Simulation summary

With B2GP-PLYP-D3(BJ)//ωB97X-D3(BJ), we obtain for gaseous GaMe2(NHtBu) (name: (tert-butylamido)dimethylgallium) (remark: not checked against measurements; the ion is at best metastable) an adiabatic electron affinity EA_ad of -0.26 eV and a vertical detachment energy (VDE) of the anion of 0.57 eV.
With r²SCAN, we obtain for an O atom (bonded to 1 Ga and 3 Zn; 3.05 Å from the defect) at an O vacancy (charge 0; the missing O was bonded to 4 Zn; nearest metals Zn at 1.7 Å, Zn at 1.9 Å, Zn at 1.9 Å, Zn at 3.0 Å and In at 3.4 Å) in amorphous 1:1:4 indium-gallium-zinc oxide (remark: not checked against measurements; a learned potential made the glass; with the core hole its sign may differ) an initial-state O 1s core-level binding energy shift relative to the O average in the defect-free film of -0.09 eV and an initial-state ΔBE(O 1s) vs. the same atom without the defect of -0.01 eV.
Calculations on an oxygen substitutional on carbon in 3C-SiC (space group F-43m) (in its lowest form at each charge) with DD-r2SCAN (remark: not checked against measurements) yield a (+/2+) level relative to the valence band maximum of 2.20 eV, a pressure coefficient of the (+2/+1) charge transition level with respect to the valence band edge of 4 meV/GPa and a linear pressure coefficient of E_CBM − ε(+2/+1) of -5 meV/GPa.
With transition-state theory on optB88-vdW//r2SCAN+rVV10, we obtain for the reaction HfCl4 → HfCl3* + Cl* at a full inhibitor layer of butylphosphonic acid (bound by BuPO3H2 + OH* → PC4H10O3* + H2O; 3.3 per nm²), less one molecule per cell, on amorphous HfO2 with 6.7 OH per nm² (1.19 nm² cell, gas at 10 Pa) (remark: not checked against measurements; an unconfirmed saddle; one patch of a glass that a learned potential made; with estimated vibrations) a base-10 logarithm of the unimolecular rate constant from the adsorbed state in s⁻¹ at 250 °C of 9.7.
Calculations on CCHCHCHCHCC adsorbed on Mo(110) with optB88-vdW//rev-vdW-DF2 (remark: the same calculation in rev-vdW-DF2 missed its lab check) yield a ΔE_form (ref. CH4(g) and H2(g)) of 5.48 eV.
Calculations on the transition state of the gas-phase reaction Si(CH3)2(N(CH3)2)2 + Si(OH)2(OSiH3)2 → Si(CH3)2(N(CH3)2)(OSi(OH)(OSiH3)2) + HN(CH3)2 (singlet path; second reactant: a molecular model of a geminal silanol; surface modeled: silica) with ωB97X-D3(BJ) yield a r_Si–N (breaking bond) of 1.92 Å, a Mayer bond order of the breaking Si–N bond of 0.72, a r_H–O (breaking bond) of 1.73 Å, a Mayer bond order of the breaking H–O bond of 0.10, a r(Si–O) for the bond being formed of 2.34 Å and a forming-bond Si-O Mayer BO of 0.27.
Calculations on the band of the antisymmetric Si-O stretch of O bonded to two Si (one mode per cell) at the reacting site before the step O-H* + O-SiCl3* → (O)2SiCl2* + HCl (earlier: SiCl4 binds at O-H and loses Cl as HCl) on amorphous SiO2 with 4.1 OH/nm² (1.5 nm² cell) with GGA-PBEsol (remark: such values missed their lab check in r2SCAN+rVV10; one small patch, and a learned potential made the glass) yield a harmonic vibrational frequency of 1090 cm⁻¹.
Calculations on polar Pca2₁ Hf0.5Zr0.5O2 containing Tm on 18.8% of cation sites together with compensating O-site vacancies on 4.69% of O sites (stress-free, one quasi-random Hf13Zr13Tm6O61 cell) with LDA (remark: not checked against measurements; the polar phase is strongly distorted) yield a lattice parameter a of 5.183 Å, a lattice parameter b of 5.043 Å and a c of 5.081 Å.
Calculations on boron at an interstitial site in Ir (space group Fm-3m) (under 1 bar each of B2H6 and H2, if no compound forms) with RPBE on rescaled r2SCAN geometries (remark: the same calculation in r2SCAN missed its lab check on heats of solution) yield a base-10 logarithm of the solid solubility of boron at 100 °C in atoms per matrix atom of -5.2.
With r²SCAN, we obtain for an O atom (bonded to 1 In and 2 Ga; 1.60 Å from the defect) at interstitial H (charge -1; as a hydroxyl; nearest metals Ga at 2.3 Å, In at 2.5 Å, Ga at 2.6 Å, In at 2.8 Å and Ga at 2.9 Å) in amorphous 1:2:1 indium-gallium-zinc oxide (remark: such values missed their lab check; a learned potential made the glass; it may ionize in a larger cell; metals trap two of the electrons, and in HSE06 such forms are almost never as stable as charge +1; includes a lasting rearrangement of the glass) a C_Q (e²qQ/h) of ¹⁷O of 4.59 MHz and a quadrupolar asymmetry parameter ηQ of 0.08.
With LC-ωPBE-D3(BJ)/SMD//B3LYP-D4, we obtain for the Si–Si oxidation reaction between the HO2⁻ anion and the Si(SiH3)3–SiH3 molecular cluster model of silicon in water (3 further explicit waters, etchant at 1 mol/L, an alternative to the lowest path found, multistep oxidation) (remark: this method missed its lab check; a structure keeps a stray imaginary mode) a Gibbs free energy barrier at 25 °C (largest rise from the reactants or any preceding minimum) of 71.3 kJ mol⁻¹.
With HSE, we obtain for interstitial P in gamma-InSe (space group R3m) (remark: a lower state may be missing; this method missed its lab check) a max. stable charge state q of 1 e and a q_min (lowest stable charge state) of -1 e.